Calculated properties

| crystal | system | functional | remark | result |
|---|---|---|---|---|
| hydroxylated β-Ga2O3(010), with 5.8 terminal OH and 5.8 bridging OH per nm² | band of the antisymmetric Ga-O stretch of OH bonded to two Ga (mixed with the skeletal bend at OH bonded to two Ga; Ga-O stretch of OH bonded to Ga; 8 modes per cell), 1.4 nm² cell | r²SCAN+rVV10 | noisy force constants | bond-parallel Cartesian force constant k∥ between the two bonded atoms 10.1 eV/Å² |
| AlN(10-10), with one NH2 on each top Al and one H on each top N | band of the N-C stretch of CH3 bonded to N (mixed with the N-C stretch of CH2 bonded to C and N; skeletal bend at Hf bonded to five N; the highest in wavenumber of 3 such; one mode per cell) at the reacting site after the step N-H* + Hf(NEtMe)4 → N-Hf(NEtMe)3* + HNEtMe, 0.9 nm² cell | r²SCAN+rVV10 | noisy force constants; the product may have lower forms | bond-parallel Cartesian force constant k∥ between the two bonded atoms 19.6 eV/Å²; share of the assigned vibration in the band 31 % |